Simulation summary

Sn3N4 in P31c was studied in AM05, where its CBM effective mass equals 0.10 m_e.